[DFT (r2SCAN)] ScTiH4 (P4/mmm, tetragonal): V/N = 8 Å^3/atom
[DFT (r2SCAN)] Dy2YPbB (P4/mmm, tetragonal): ΔEf = -0.6 eV per atom
[r2SCAN+rVV10] KAl2GeAs (Pnma, orthorhombic), (0 0 1) face: ionization energy = 3.0 eV
[r2SCAN+U] Ni2(PO4)F (C2/c, monoclinic): K0 = 136 GPa
[DFT (r2SCAN)] MnAg3 (Imma, orthorhombic), (0 1 0) face: E_surf = 1.1 J m-2
[r2SCAN, Reuss's bound at 300 K] Gd3ScO6 (Cmc2_1, orthorhombic): bulk modulus (Reuss bound) at room temperature calculated with r²SCAN = 135.2 GPa
[r2SCAN+rVV10] ZnIn2SnP4 (P-42m, tetragonal): V/N = 24 Å^3/atom
[hybrid DFT (HSE06)] Sn6Ge7Te10S3 (R3, rhombohedral): calculated band gap = 0.8 eV
[r2SCAN with the gap of HSE06, with independent particles] LaAg2O4 (C2/c, monoclinic): k (film, λ = 365 nm) = 0.72, optical constant n of the film at a wavelength of 365 nm = 3.28
[DFT (r2SCAN)] ZnGa2GeN4 (I-42m, tetragonal), temperature: 300, grain: 20: κph ∥ c (300 K, BTE, r2SCAN) = 91.99 W/mK
[DFT (r2SCAN)] Si2O3Br2 (C2, monoclinic): V/N = 22 Å^3/atom
[DFT (r2SCAN)] LiAg2SbSeS3 (P1, triclinic): K0 = 41 GPa
[DFT (r2SCAN)] ordered Bi2Zr0.75Ti1.25O7 (P1, triclinic), (1 0 0) face: E_surf = 0.8 J m-2
[r2SCAN+U] FeVO3 (R32, rhombohedral): calculated Kane energy EP of the lowest direct interband transition = 0.05 eV, calculated optical absorption edge minus bandgap = 0.22 eV, birefringence (λ = 589 nm) = 0.277, real refractive index (589 nm) = 2.12
[Boltzmann equation in PET-MAD, on a structure that the potential relaxed and DFT didn't] ordered K1.5Na0.5MgSiO4 (Pca2_1, orthorhombic), temperature: 300: average lattice thermal conductivity at room temperature from the Boltzmann transport equation with a machine-learned potential = 1.00 W/mK, lattice contribution to the thermal conductivity at room temperature, maximum over all directions (Boltzmann transport, machine-learnt potential) = 1.14 W/mK, lattice thermal conductivity along the least conductive direction at room temperature (BTE, machine-learned potential) = 0.92 W/mK, κL anisotropy (max/min) at room temperature from the phonon BTE with an ML potential = 1.24, mean lattice contribution to the thermal conductivity at room temperature with all elements monoisotopic (Boltzmann equation, machine-learnt potential) = 1.00 W/mK, MLIP-BTE average phonon linewidth normalized by frequency at room temperature = 8.00 %
[hybrid DFT (HSE06)] Ba2ZnS2F2 (P-4m2, tetragonal): calculated smallest direct gap = 3.32 eV, crystallographic density Dx = 4.81 g/cc, energy above the convex hull of competing phases = 66 meV atom⁻¹
[DFT (r2SCAN)] half-Heusler LiCaP (F-43m, cubic), (3 3 1) face (remark: may be polar): E_surf = 0.7 J m-2
[r2SCAN+DMFT at 600 K with a fixed double counting, paramagnetic, with an assumed rate for phonons] Fe3Ag3Au2 (P4/mmm, tetragonal), double counting: fixed, bands: r2scan, kelvin: 600: paramagnetic-state electrical resistivity at 600 K from dynamical mean-field theory = 61 μΩ cm, DMFT thermopower in the paramagnetic state at 600 K = 0.0 uV/K
[r2SCAN+rVV10, from the optical spectrum] KHg (Pm-3m): Drude plasma frequency = 5.31 eV
[DFT-PBEsol] Zr9S2 (P2_1/c, monoclinic), (1 0 -1) face: electron work function = 3.5 eV
[r2SCAN+rVV10] Chevrel-phase Mo3S4: K0 = 77 GPa
[DFT (r2SCAN)] Tl4PbBi3 (Pmm2, orthorhombic): crystallographic density Dx = 10.79 g/cc, energy above the convex hull of competing phases = 36 meV atom⁻¹, E_coh per atom = 2.24 eV per atom, total DOS at the Fermi energy = 0.45 per eV per atom
[Meep, on r2SCAN+rVV10 with the gap of HSE06] ZnB2Se4 (I-4): zone efficiency of a planar lens at 532 nm = 79 %
[hybrid DFT (HSE06)] Cu2CdSiTeS3 (Cm, monoclinic): net magnetic moment μ = 0.0 μB/atom